DFT results

PBEsol+SOC predicts that Sr₂PrSbO₆ (P2₁/c) (remark: doubtful) has a max. atomic spin moment ms of 1.781 μB and a largest magnitude of the atomic orbital moment μL of 1.313 μB.
vdW-DF3-opt1 predicts that a (001) film of La2Au4Ag3 (about 7 Å thick (on the ordered crystal's own axes)) has an average DOS within approximately ±0.2 eV of the Fermi level of 0.522 states/eV per atom.
r2SCAN meta-GGA predicts that Ca₄Sn₂N (I4₁/amd) has an a-axis length of 4.873 angstrom and a c-axis length of 28.96 angstrom.
PET-OMat-S (machine-learned potential) predicts that a Re atom occupying a Mn lattice site in MnFePtNi₅ (Pmmm) (1 in 4) has an energy of substitution of 0.88 eV.
GGA-PBEsol gives the (10-11) surface of RhPt4 (R-3m) (4.8 Å film) an average DOS within approximately ±0.2 eV of the Fermi level of 1.578 states/eV per atom.
MACE-MPA-0 (machine-learned potential) predicts that a neutral Y monovacancy in CaY₆Se₈ (Fm3̄m) (60-atom cell, from the pure elements) has a formation energy of 1.49 eV.
r2SCAN meta-GGA predicts that the (112̄0) facet of RuCo₂Ag (P3m1) (6.6 Å film) has a mean nearest-neighbour (NN) spacing of 2.462 angstrom, a height difference between the highest and lowest nuclei in the film of 5.840 angstrom and a closest atom–atom distance of 2.304 angstrom.
HSE06 hybrid DFT gives a neutral Al monovacancy (site 1 of 3) in Ag₇Al₃ (P1) (30-atom cell) an average DOS within approximately ±0.4 eV of the Fermi level of 0.250 states/eV per atom.
r2SCAN meta-GGA predicts that a Te atom occupying an As lattice site (site 1 of 2) in Ga₃P₂As (Pm) (12.5% Te) has an a-axis length of 6.800 angstrom, a unit cell dimension b of 3.929 angstrom, a c-axis length of 9.597 angstrom, an average bond length at the dopant site (4 nearest neighbors) of 2.667 angstrom and a ΔV_atom/V_atom of 1.559 %.
GGA-PBEsol gives Ba3Sr3Ir3Al2Ga (Cm) a ΔHf of -0.39 eV per atom.
r2SCAN+SOC gives Sr₅Al₆ (P6̄m2) an average DOS within approximately ±0.4 eV of the Fermi level of 0.546 states/eV per atom.
r2SCAN meta-GGA predicts that Pd₈Zn₃ (C2/m) has an a-axis length of 8.652 angstrom, a unit cell dimension b of 3.817 angstrom, a c-axis length of 10.11 angstrom, a density of 10.85 g/cc, a mean nearest-neighbour (NN) spacing of 2.680 angstrom and a β angle of the conventional unit cell of 106.0 deg.
HSE06 hybrid DFT gives the (010) facet of K₂Li₂HfSe₄ (C2/m) (6.0 Å film) a surface energy per unit area of 0.52 J m-2.
PBEsol+DMFT gives a Ti atom occupying a Cd lattice site in zinc-blende CdS (1 in 16) a largest paramagnetic-state d-shell local moment at long times of 1.928 μB and a largest instantaneous d-shell magnetic moment of 2.121 μB.
PBEsol+DMFT gives NbWO₄ (I4₁md) a largest paramagnetic-state d-shell local moment at long times of 0.099 μB and a largest instantaneous d-shell magnetic moment of 1.432 μB.
DFT-LDA predicts that CrZrCN (R3m) (remark: not the ground state) has an average DOS within approximately ±0.2 eV of the Fermi level of 0.575 states/eV per atom, an average electron speed at the Fermi level of 3.032 10⁵ m/s, a spin polarization near EF of 52.44 % and a max. atomic spin moment ms of 2.300 μB.